Simulation summary

platinum diffusion along the Σ11 (113)[1-10] symmetric tilt grain boundary in face-centered cubic iridium was studied in GGA-PBEsol (remark: the same calculation in r2SCAN missed its lab check), where its segregation energy referenced to the solute's lowest-energy site in bulk Ir (negative values favor segregation) equals -0.18 eV.